r²SCAN+U predicts that Li1 Mn1 O12 P3 V1 (P-1) has a zz component of the Li electric-field-gradient tensor in its principal axis system of 0.143 ×10²¹ V/m², an EFG asymmetry parameter η at the Li site of 0.86, an absolute value of eQV_zz/h at the lithium nucleus of 0.138 MHz, a highest pure quadrupole resonance frequency of lithium of 0.077 MHz, a zz component of the Mn electric-field-gradient tensor in its principal axis system of -5.89 ×10²¹ V/m² and an EFG asymmetry parameter η at the Mn site of 0.17. DFT-r2SCAN predicts that Ba4 La1 O12 Pt3 (C2/m) has a zz component of the La electric-field-gradient tensor in its principal axis system of -6.90 ×10²¹ V/m², an EFG asymmetry parameter η at the La site of 0.08, an absolute value of eQV_zz/h at the lanthanum nucleus of 34.4 MHz and a highest pure quadrupole resonance frequency of lanthanum of 7.36 MHz.